Task: estimate the GFN1-xTB (tight binding) result for 2H-SiC (P6_3mc, #186) (+1.2% (10-10) biaxial strain).
Answer: harmonic average of the effective mass of holes over crystal directions 1.029 m0, strain energy 4.572 meV/atom and average in-plane stress (tensile positive) 5.339 GPa
As measured, unstrained SiC (4H, P63mc) has a hole mass of 1 m_e (density-of-states).

Task: estimate the PBE result for BiFe2AlO6 (R3) (-4.5% biaxial strain in the (0001) plane) (remark: doubtful).
Answer: harmonic average of the effective mass of holes over crystal directions 2.687 m0

Q: What does r²SCAN give for Nb1 O8 Rb3 (I-42m, #121) (remark: doubtful)?
A: The harmonic average of the effective mass of holes over crystal directions is 4.456 m0.

Q: What does PBEsol give for Br3 Cs2 I3 Sn1 (Fmm2, #42) ([001]–[010] shear strain: +1.5%) (remark: doubtful: the gap is so narrow that the bands may be inverted)?
A: The harmonic average of the effective mass of holes over crystal directions is 0.628 m0.

Task: estimate the GLLB-SC result for ordered Sn0.75Si0.25O2 (Cmmm, #65) (+1% axial strain in the [001] direction).
Answer: harmonic average of the effective mass of holes over crystal directions 1.842 m0

Task: estimate the vdW-DF-cx result for Ge5SiN8 (I-4) (remark: doubtful).
Answer: harmonic average of the effective mass of holes over crystal directions 1.492 m0

Task: estimate the PBE+D3 result for double perovskite Cs2CuBiCl6 (Fm-3m, #225) (2 GPa).
Answer: harmonic average of the effective mass of holes over crystal directions 0.450 m0

Task: estimate the PBE result for Ga1 In5 P6 (Pm, #6).
Answer: harmonic average of the effective mass of holes over crystal directions 0.114 m0

Q: What does PBE give for ordered Mg0.75Hg0.25S0.5Se0.5 (Cm, #8) (in the Cd3HgS2Se2 lattice) (remark: doubtful)?
A: The harmonic average of the effective mass of holes over crystal directions is 0.799 m0.

Task: estimate the PBEsol result for ordered Sc0.5In0.5N (R-3m, #166).
Answer: harmonic average of the effective mass of holes over crystal directions 0.402 m0

Q: What does rSCAN give for Cl3 P1 (R-3, #148) (1 GPa)?
A: The harmonic average of the effective mass of holes over crystal directions is 1.583 m0.

Task: estimate the mBJ result for ordered MgS0.5Se0.5 (P3m1, #156) (4 GPa) (remark: doubtful).
Answer: harmonic average of the effective mass of holes over crystal directions 0.850 m0

Task: estimate the r²SCAN result for Cl9 Rb3 Sb2 (P321, #150) (in the Cs3Sb2Cl9 lattice).
Answer: harmonic average of the effective mass of holes over crystal directions 0.791 m0

Task: estimate the PBEsol result for Cd1 Pb1 S1 Se1 (Pmm2, #25) (remark: doubtful).
Answer: harmonic average of the effective mass of holes over crystal directions 0.701 m0

Q: What does PBEsol+D3(BJ) give for ordered ZnS0.6Te0.4 (I-4m2, #119) (remark: doubtful)?
A: The harmonic average of the effective mass of holes over crystal directions is 0.296 m0.

Q: What does rSCAN give for O6 Si2 Sn1 Zn1 (C2/c, #15) (+0.75% (100) biaxial strain)?
A: The harmonic average of the effective mass of holes over crystal directions is 3.604 m0.

Q: What does PBEsol give for ordered AlP0.2As0.8 (R3m, #160)?
A: The harmonic average of the effective mass of holes over crystal directions is 0.273 m0.

Task: estimate the r²SCAN result for Ge1 Mg2 O4 (P-3m1, #164) (-1.6% axial strain in the [11-20] direction).
Answer: harmonic average of the effective mass of holes over crystal directions 3.767 m0, strain energy 1.450 meV/atom and uniaxial tensile stress (negative in compression) -2.486 GPa

Task: estimate the r²SCAN result for an ultrathin sheet of Ge1 S1 Sb2 Te3 (uniaxial strain of -3% in the sheet plane, transverse to the shortest primitive vector) (remark: doubtful: the k-points may have missed a band edge, or a crossing of bands).
Answer: harmonic average of the effective mass of holes over crystal directions 0.214 m0

Q: What does LDA give for an ultrathin sheet of C2 Nb1 Sb1 (uniaxial strain of +1.2% in the sheet plane, transverse to the shortest primitive vector)?
A: The harmonic average of the effective mass of holes over crystal directions is 0.662 m0.

Task: estimate the PBE+D3(BJ) result for BrF3 (Cmc21) (+0.5% biaxial strain in the (001) plane).
Answer: harmonic average of the effective mass of holes over crystal directions 2.115 m0

Q: What does PBE+D3(BJ) give for ordered In0.5Ga0.5N (P-4m2, #115) (remark: doubtful: the gap is so narrow that the bands may be inverted)?
A: The harmonic average of the effective mass of holes over crystal directions is 0.103 m0.

Q: What does r²SCAN give for CdI2-type MgCl2?
A: The harmonic average of the effective mass of holes over crystal directions is 1.316 m0.

Q: What does PBE give for Mg1 O3 Zn2 (P3m1, #156) (remark: doubtful)?
A: The harmonic average of the effective mass of holes over crystal directions is 0.623 m0.

Q: What does r²SCAN give for Ba1 O3 Pb1 (Imma, #74) (-0.5% axial strain in the [100] direction) (remark: doubtful: the gap is so narrow that the bands may be inverted)?
A: The harmonic average of the effective mass of holes over crystal directions is 0.642 m0.

Task: estimate the PBE+D3 result for lithium niobate-type ZnGeO3 (+2% biaxial strain parallel to (0001), zero out-of-plane strain) (remark: doubtful).
Answer: harmonic average of the effective mass of holes over crystal directions 3.465 m0

Q: What does GFN1-xTB (tight binding) give for a sheet of WMoSe4 (-1% biaxial strain in its plane)?
A: The harmonic average of the effective mass of holes over crystal directions is 0.978 m0, the strain energy is 2.194 meV/atom and the mean normal membrane stress (tension positive) is -1.127 N/m.

Q: What does LDA give for HfTi3O8 (C222) (+2.25% uniaxial strain along [100]) (remark: doubtful)?
A: The harmonic average of the effective mass of holes over crystal directions is 2.054 m0.

Q: What does r²SCAN give for cubic perovskite BaTiO3 (+1.2% (001) biaxial strain) (remark: doubtful)?
A: The harmonic average of the effective mass of holes over crystal directions is 1.214 m0.

Q: What does PBEsol give for O9 Pb3 Ti2 Zr1 (P4/mmm, #123)?
A: The harmonic average of the effective mass of holes over crystal directions is 0.422 m0.

Task: estimate the PBEsol result for Ge5Si9 (Imm2) (remark: doubtful: the gap is so narrow that the bands may be inverted).
Answer: harmonic average of the effective mass of holes over crystal directions 0.175 m0

Q: What does PW91 give for Ge1 Hf1 O4 (P-42_1m, #113)?
A: The harmonic average of the effective mass of holes over crystal directions is 1.909 m0.